According to transition-state theory on r2SCAN+rVV10, the reaction Hf(NMe2)4 → HfC8H24N4(H)* (in which the surface's O-H bond parts, with what it took from the surface in brackets; Hf(NMe2)4 = tetrakis(dimethylamido)hafnium) at a full inhibitor layer of (dimethylamino)dimethyl(3,3,3-trifluoropropyl)silane (bound by SiMe2(C2H4CF3)(NMe2) + H* → SiC5H10F3* + C2H7N; 1.7 per nm²) on amorphous HfO2 with 6.7 OH per nm² (1.19 nm² cell, gas at 10 Pa) (remark: not checked against measurements; one patch of a glass that a learned potential made; with estimated vibrations) has a log10(ν / s⁻¹) of the reaction out of the adsorbed state at 250 °C of 9.9 and a log10 of the first-order rate constant for reaction of the adsorbed species, in s⁻¹, at 250 °C of 4.1. According to transition-state theory on r2SCAN+rVV10, the reaction Hf(MeCp)2Me2 → C14H19Hf* + H* (by C-H scission; Hf(MeCp)2Me2 = dimethylbis(methylcyclopentadienyl)hafnium) at a full inhibitor layer of aniline (bound by aniline → C6H6N* + ½ H2; 1.9 per nm²), less one molecule per cell, on bare (0001) face of ruthenium (cell footprint 1.57 nm², gas pressure set to 10 Pa) (remark: not checked against measurements; assumes that the H is carried off; with estimated vibrations) has a log10 of the net turnover frequency in s⁻¹ at 150 °C, neglecting competing reactions of 4.1, a log10 of the net turnover frequency in s⁻¹ at 250 °C, neglecting competing reactions of 4.1 and a log10 of the net turnover frequency in s⁻¹ at 350 °C, neglecting competing reactions of 4.0. According to transition-state theory on rev-vdW-DF2//r2SCAN+rVV10, the reaction RuCpEt(CO)2 → Ru(C5H5)Et(CO)* + CO* (RuCpEt(CO)2 = dicarbonyl(cyclopentadienyl)(ethyl)ruthenium) at a full inhibitor layer of aniline (bound by aniline → C6H6N* + ½ H2; 5.4 per nm²) on bare (111) face of copper (cell footprint 1.48 nm², gas pressure set to 10 Pa) (remark: not checked against measurements; a structure isn't fully relaxed; a surface atom is drawn up, over an unknown barrier; from a constrained structure, not a true saddle; its electronic state is in doubt; with estimated vibrations) has a kB T² d ln k/dT for the reaction from the adsorbed state at 250 °C of 2.83 eV, a log10 of the first-order rate constant for reaction of the adsorbed species, in s⁻¹, at 250 °C of -15.0 and a log10 of the probability of reaction per gas-surface collision at 250 °C of -29.9. According to transition-state theory on rev-vdW-DF2//r2SCAN+rVV10, the reaction [C4H7O2]* + Ru(tmm)(CO)3 → [C4H7O2]Ru(tmm)(CO)2* + CO (Ru(tmm)(CO)3 = tricarbonyl(trimethylenemethane)ruthenium) at a full inhibitor layer of butanoic acid (bound by nPrCOOH → C4H7O2* + ½ H2; 5.6 per nm²) on bare TiN(100) slab (cell footprint 1.78 nm², gas pressure set to 10 Pa) (remark: not checked against measurements; from a constrained structure, not a true saddle; its electronic state is in doubt; the final products' energy is unknown; with estimated vibrations) has a log10 of the net turnover frequency in s⁻¹ at 150 °C, neglecting competing reactions of -89.6, a log10 of the net turnover frequency in s⁻¹ at 250 °C, neglecting competing reactions of -72.9 and a log10 of the net turnover frequency in s⁻¹ at 350 °C, neglecting competing reactions of -61.6.